DFT results

We ran DFT-r2SCAN on YCu2 intermetallic (#139) and found that its theoretical density is 6.87 g/cm3, its decomposition energy ΔEd (compound minus competing phases) is 106 meV per atom, its cohesive energy is 4.11 eV/atom and its density of states at the Fermi level is 0.41 per eV per atom. When a (110) slab of Hf2Co intermetallic (#140) is calculated with DFT-r2SCAN, the surface energy is 2.15 J/m2. When the magnesium mercury cadmium sulfide Mg2HgCdS4 (#121) is calculated with r²SCAN+rVV10, Reuss's bound at 300 K, the r2SCAN+rVV10 bulk modulus (Reuss average) at 300 K is 60.1 GPa. When gamma-MoC (P-6m2) is calculated with HSE06, intrinsic part, bands filled at 300 K, the HSE06 SHC is -38 ħ/e S/cm and the collinear spin Hall conductivity from HSE06 with spins parallel to the spin current is 132 ħ/e S/cm. We ran DFT-PBEsol on cubic Laves phase V2Hf and found that its theoretical electronic band gap is 0.00 eV. In the lab, it shows a band gap of 0 eV (C15 Laves (MgCu2 type), a metal, no gap). When Ag2ZnSiSe3S (Cm) is calculated with DFT-HSE06, the theoretical smallest direct gap is 1.63 eV, the theoretical density is 5.10 g/cm3 and the decomposition energy ΔEd (compound minus competing phases) is 47 meV per atom. We ran vdW-DF3-opt2 on SiAs2Te4 (#166) and found that its heat of formation is 0.04 eV/atom. When a (10-14) slab of Ta3SiN2 (#194) is calculated with DFT-r2SCAN, the workfunction is 4.31 eV.